Calculated properties

With transition-state theory on optB88-vdW//r²SCAN+rVV10, we obtain for imidazole adsorbed on clean (0001) surface of ruthenium (surface cell area 1.01 nm², p = 10 Pa) (remark: not checked against measurements) a log10 of the equilibrium fractional coverage by the intact molecule, ignoring reactions (250 °C) of -0.1.
With transition-state theory on ωB97M-V//r²SCAN+rVV10, we obtain for (cyclopentadienyl)indium adsorbed on amorphous HfO2 with 6.7 OH per nm² (1.19 nm² cell, gas at 10 Pa) (remark: not checked against measurements; one patch of a glass that a learned potential made) a log10 of the equilibrium fractional coverage by the intact molecule, ignoring reactions (250 °C) of -3.5.
With transition-state theory on rev-vdW-DF2//r²SCAN+rVV10, we obtain for MoCl5 adsorbed on a full inhibitor layer of benzaldehyde (bound by benzaldehyde → benzaldehyde*; 2.2 per nm²), less one molecule per cell, on TiN(100) (clean surface) (surface cell area 1.78 nm², p = 10 Pa) (remark: not checked against measurements; its electronic state is in doubt; the inhibitors move aside, over an unknown barrier; with estimated vibrations) a log10 of the equilibrium fractional coverage by the intact molecule, ignoring reactions (400 °C) of 0.0.
Calculations on Mo(CO)6 adsorbed on low-cristobalite SiO2(101) carrying 4.9 surface-bound OCH3 species per nm² (surface cell area 1.63 nm², p = 10 Pa) with transition-state theory on rev-vdW-DF2//r²SCAN+rVV10 (remark: not checked against measurements; a lower, reacted state exists) yield a log10 of the equilibrium fractional coverage by the intact molecule, ignoring reactions (250 °C) of -10.2.
With transition-state theory on optB88-vdW//r²SCAN+rVV10, we obtain for bis(ethylcyclopentadienyl)ruthenium adsorbed on a full inhibitor layer of octylphosphonic acid (bound by OctPO3H2 → PC8H18O3* + ½ H2; 5.4 per nm²), less one molecule per cell, on clean (111) surface of copper (surface cell area 1.48 nm², p = 10 Pa) (remark: not checked against measurements; the reference layer relaxed to a lower form; with estimated vibrations) a log10 of the equilibrium fractional coverage by the intact molecule, ignoring reactions (250 °C) of -8.9.
With transition-state theory on rev-vdW-DF2//r²SCAN+rVV10, we obtain for MoO2Cl2 adsorbed on a full inhibitor layer of aniline (bound by aniline + OH* → C6H6N* + H2O; 3.3 per nm²), less one molecule per cell, on hydroxylated h-La2O3(0001) with 10.0 OH nm⁻² (surface cell area 1.20 nm², p = 10 Pa) (remark: not checked against measurements; the slab has a lower form; the surface has many forms, and lower ones may exist; with estimated vibrations) a log10 of the equilibrium fractional coverage by the intact molecule, ignoring reactions (400 °C) of -5.0.
Calculations on MoOF4 adsorbed on a full inhibitor layer of butanethiol (bound by BuSH → C4H9S* + ½ H2; 6.1 per nm²), less one molecule per cell, on clean (110) surface of tungsten (surface cell area 1.48 nm², p = 10 Pa) with transition-state theory on r²SCAN+rVV10 (remark: not checked against measurements; it binds more strongly between the inhibitors; the adsorbed precursor is ionized, so this holds only at about one per cell; the reference layer relaxed to a lower form; with estimated vibrations) yield a log10 of the equilibrium fractional coverage by the intact molecule, ignoring reactions (400 °C) of -0.1.
With transition-state theory on rev-vdW-DF2//r²SCAN+rVV10, we obtain for H2 adsorbed on a full inhibitor layer of N,N-dimethylaniline (bound by PhNMe2 → C8H10N* + ½ H2; 2.0 per nm²) on clean (110) surface of molybdenum (surface cell area 1.54 nm², p = 10 Pa) (remark: r2SCAN+rVV10 missed its lab check on layers' densities and losses) a log10 of the equilibrium fractional coverage by the intact molecule, ignoring reactions (250 °C) of -7.2.